* hexagonal Zr2Mo2C3Si (P63mc), scandium on the zirconium site (Sc_{Zr}) (6-fold site), with 25% scandium: r2SCAN unit-cell parameter a 3.189 Å, lattice constant c 23.22 Å, average nearest-neighbor distance at the 6-coordinate dopant site 2.317 Å, ΔV/V (per-atom volumes) -0.779 %